AgTi (P4/nmm, no. 129), V_Ag⁰, 32-atom cell, Ag-rich
functional: r²SCAN
remark: doubtful: it includes the strain energy of another functional's geometry
defect formation energy: 0.90 eV

hexagonal InSc3 (P6_3/mmc, no. 194), Sc_i⁰, 24-atom cell, In-rich
functional: PET-MAD-S 1.6 (machine-learned potential)
defect formation energy: 3.61 eV

ordered P2S1.5Se1.5 (Cm, no. 8), V_S⁰ (3-fold site), 30-atom cell, from the pure elements
functional: PBE+D3(BJ)
defect formation energy: 1.78 eV

In3Ga2P3As2 (Imm2), neutral Ga-on-P antisite (site 2 of 3), 30-atom cell, from the pure elements
functional: PET-OMat-S (machine-learned potential)
defect formation energy: 1.92 eV

CuAgBr2 (P-4m2), neutral Ag-on-Cu antisite, 32-atom cell, from the pure elements
functional: PET-OMat-S (machine-learned potential)
defect formation energy: -0.22 eV

Co2HfSb2Ti (R3m, no. 160), Co_Hf⁰, 24-atom cell, from the pure elements
functional: SevenNet-0 (machine-learned potential)
defect formation energy: 2.57 eV

CeO2 (I4_1/amd, no. 141), V_Ce⁰, 30-atom cell, Ce-rich
functional: r2SCAN+D3(BJ)-ATM
remark: doubtful: it includes the strain energy of another functional's geometry
defect formation energy: 18.25 eV

CGe4Sn (P3m1, no. 156), V_C⁰, 24-atom cell, from the pure elements
functional: optB86b-vdW
remark: doubtful: it includes the strain energy of another functional's geometry
defect formation energy: -2.63 eV

ordered W0.5Mo0.5O3 (Amm2, no. 38), F_i⁰, 32-atom cell, from the pure elements
functional: rev-vdW-DF2
defect formation energy: 1.62 eV

Mo2Te8TiW (P3m1, no. 156), V_Te⁰ (site 8 of 8), 36-atom cell, from the pure elements
functional: vdW-DF-C09
remark: doubtful: it includes the strain energy of another functional's geometry
defect formation energy: 2.70 eV

tungstenite (S2W) (P6_3/mmc, no. 194), W_i⁰, 24-atom cell, S-rich
functional: SevenNet-0 (machine-learned potential)
remark: doubtful: it includes the strain energy of another functional's geometry
defect formation energy: 5.11 eV

4H-SZn (P6_3mc, no. 186), Zn_i⁰, 32-atom cell, Zn-rich
functional: SevenNet-l3i5 (machine-learned potential)
defect formation energy: 2.24 eV

SnSi3Ge4 (P3m1), neutral Sn interstitial, 32-atom cell, from the pure elements
functional: r2SCAN+rVV10
defect formation energy: 2.63 eV

rutile O2Ti (P4_2/mnm, no. 136), V_Ti⁰, 24-atom cell, O-rich
functional: PW91
defect formation energy: 4.99 eV

AlAsIn2Sb2 (P3m1, no. 156), V_In⁰ (next to 1 As and 3 Sb), under +2% of biaxial strain in the (0001) plane (on the ordered crystal's own axes), 24-atom cell, from the pure elements
functional: LDA
remark: doubtful: it includes the strain energy of another functional's geometry
defect formation energy: 2.67 eV

ordered W0.5Mo0.5N (P3m1, no. 156), V_W⁰ (site 1 of 2), 32-atom cell, from the pure elements
functional: PET-MAD-S 1.6 (machine-learned potential)
defect formation energy: -0.47 eV

CN5Nb2Ta4 (Pm, no. 6), V_Nb⁰ (6-fold site), 24-atom cell, from the pure elements
functional: revPBE
remark: doubtful: it includes the strain energy of another functional's geometry
defect formation energy: 5.82 eV

TaNbO5 (Pm), neutral Li interstitial, 28-atom cell, from the pure elements
functional: PBEsol
remark: doubtful: it includes the strain energy of another functional's geometry
defect formation energy: -1.88 eV

AlB2GaN4 (P3m1, no. 156), Al_B⁰ (4-fold site), 32-atom cell, from the pure elements
functional: LDA
remark: doubtful
defect formation energy: -0.88 eV

Ge2SbGaTe5 (P3m1), neutral Ge vacancy (site 1 of 2), 36-atom cell, from the pure elements
functional: PET-OMat-S (machine-learned potential)
remark: doubtful: it includes the strain energy of another functional's geometry
defect formation energy: 0.80 eV

alpha-Si2W, V_W⁰, 27-atom cell, W-rich
functional: PBEsol
defect formation energy: 3.40 eV

orthorhombic PdSe2 (Pbca), neutral Pd vacancy, 24-atom cell, Se-rich
functional: MACE-MPA-0 (machine-learned potential)
remark: doubtful: it includes the strain energy of another functional's geometry
defect formation energy: -0.06 eV

TaNbSSe3 (P3m1), neutral Nb vacancy, 24-atom cell, from the pure elements
functional: LDA
remark: doubtful: it includes the strain energy of another functional's geometry
defect formation energy: 5.06 eV

AuLiS (Fddd, no. 70), S_Au⁰, 24-atom cell, from the pure elements
functional: PET-OMat-S (machine-learned potential)
defect formation energy: 1.23 eV